Calculated properties

When hexagonal Nb<sub>4</sub>SiGeC<sub>2</sub> (space group P-6m2) is calculated with PET-OMat-S (machine-learned potential), the elastic constant C44 is 150.0 GPa, the Poisson's ratio (Hill average) is 0.262, the longitudinal speed of sound in a polycrystal is 6.878 km/s, the transverse speed of sound in a polycrystal is 3.904 km/s and the elastic Debye temperature is 531.7 K. We ran DFT-r2SCAN on cubic ZrRu<sub>2</sub>Sn (space group Fm-3m) and found that its lattice constant a is 6.434 Å, its density is 10.28 g/cm³, its mean distance to the nearest neighbour is 2.786 Å and its mean distance from Sn to its 8 nearest neighbours is 2.786 Å. We ran optB86b-vdW on rhombohedral Cd<sub>4</sub>SnS<sub>4</sub>Te (space group R3m) and found that its density of states within about 0.2 eV of the Fermi level is 0.137 states/eV per atom. When monoclinic Al<sub>3</sub>BN<sub>2</sub>As<sub>2</sub> (space group Cm) is calculated with DFT-HSE06, the computed smallest direct gap is 0.655 eV.